According to GGA-PBE, PdS (P63mc) has a density of states within about 0.2 eV of the Fermi level of 0.912 states/eV per atom, a mean Fermi velocity of 4.151 10⁵ m/s, a shear modulus (Hill average) of 7.19 GPa, a Young's modulus (Hill average) of 20.95 GPa, an energy relative to the P42/m structure of 272.0 meV/atom and a Poisson's ratio (Hill average) of 0.457. At the GGA-PBEsol level, rhombohedral Bi (R-3m) (remark: doubtful: the average over energy may be far from the value at the Fermi level itself, and can even change the other way) shows a density of states within about 0.2 eV of the Fermi level of 0.083 states/eV per atom.